According to r2SCAN, Sr2Pd4Ge3Si (P-4m2) has a states at the Fermi level per eV per atom of its element (Sr 4d) of 0.41, a states at the Fermi level per eV per atom of its element (Pd 4d) of 0.27, a states at the Fermi level per eV per atom of its element (Ge 4s) of 0.046, a states at the Fermi level per eV per atom of its element (Ge 4p) of 0.53 and a states at the Fermi level per eV per atom of its element (Si 3p) of 0.42.